First-principles data

compound, symmetry, case, method, remark, polycrystalline longitudinal elastic wave velocity v_l [km s⁻¹], polycrystalline transverse sound velocity [km s⁻¹], Θ_D (elastic) [K], expt.
Sr₂HfFeO₆, Fm-3m, -, CHGNet 0.3.0 (machine-learned potential), -, 5.329, 2.716, 385.0, -
TaRhCo₄, F-43m, -, DFT (r2SCAN), doubtful, 5.434, 2.687, 388.9, -
InAl2B2As5, P1, P1 order with 63% unlike pairs, MACE-MPA-0 (machine-learned potential), -, 4.902, 2.581, 314.6, -
RhCo₃Ni₂, Amm2, -, DFT-PBEsol, -, 6.241, 3.337, 498.0, -
CsKWBr₆, F-43m, -, PET-OMat-S (machine-learned potential), -, 1.824, 0.919, 93.06, -
Mn₅Sn₂Si, Cmmm, -, DFT-PBEsol, -, 5.708, 2.846, 404.9, -
NiPd₂Fe, P4/mmm, -, DFT (r2SCAN), -, 5.393, 2.784, 392.0, -
HfFe4Zr, F-43m, -, PET-OMat-S (machine-learned potential), -, 4.599, 2.587, 353.7, -
Cs4MoS4, P-43m, -, MACE-MPA-0 (machine-learned potential), -, 2.607, 1.525, 147.2, -
TiNbMn₄, F-43m, -, MACE-MPA-0 (machine-learned potential), -, 5.625, 2.697, 384.2, -
zinc-blende HgSe, F-43m, -, DFT (r2SCAN), -, 2.956, 1.325, 143.7, "Debye temperature = 151 K (zincblende, from elastic constants, low-temperature limit)"
TaMoIr2Co4, Amm2, -, DFT-PBEsol, -, 5.890, 3.261, 465.8, -
W3Pt, Pm-3n, on the lattice of V3Pt, DFT (r2SCAN), -, 5.897, 2.769, 388.0, -
LaMnTiPb₂, I-4m2, -, DFT (r2SCAN), not the ground state; doubtful, 3.176, 1.403, 160.0, -
Ir₂PtNi, P4/mmm, -, DFT-PBEsol, -, 5.137, 2.747, 384.8, -
K₂NaFeBr₆, Fm-3m, -, PET-OMat-S (machine-learned potential), not the ground state, 3.038, 1.508, 158.0, -